According to HSE06 hybrid DFT, BaSr₅SSe₃Te₂ [Cm] (-0.8% [100] uniaxial strain) has a volume of 33.2 Å³/atom.

According to EAM (force field), MgPd₃Ag₂ [P-3m1] has a volume of 16.7 Å³/atom.

At the PET-OMAD-S (machine-learned potential) level, CuHg₂AlSe₂S₂ [Fmm2] shows a volume of 23.0 Å³/atom.

At the r2SCAN+D3(BJ)-ATM level, VSe₂ [R-3m] shows a volume of 21.0 Å³/atom.

At the DFT (PBEsol) level, TiPtSi [F-43m] shows a volume of 16.6 Å³/atom.

At the HSE06+D3(BJ) level, Hf2Te5Se [Pm] shows a volume of 25.7 Å³/atom.

According to DFT (PBEsol), cubic double perovskite Sr₂AlNbO₆ ((111) biaxial strain, ε = +2%) has a volume of 12.1 Å³/atom.

According to r2SCAN meta-GGA, Al₆PAs₂Sb₃ [P3m1] ((0001) biaxial strain, ε = +1.5%) has a volume of 26.3 Å³/atom.